DFT results

crystal  space group  case  method  remark  substitution energy [eV]
rhombohedral Al₈C₃N₄  R-3m  Si_C (6-fold site), 1 of 9 replaced  optPBE-vdW  doubtful: it includes the strain energy of another functional's geometry  3.03